First-principles data

Crystal & Symmetry & Method & Remark & Result \\
\hline
InB$_3$O$_6$ & C2, No. 5 & r²SCANh & without LO-TO splitting & highest phonon wavenumber at q = 0 (without LO–TO splitting) 1545 cm-1 \\
Dy$_4$PdGa$_{12}$ & Im-3m, No. 229 & r²SCAN & - & r2SCAN product λ⟨ω²⟩ of EPC constant and mean square phonon frequency 74 meV²; Allen-Dynes logarithmic average frequency ω$_{ln}$ calculated with the r2SCAN functional 13.5 meV \\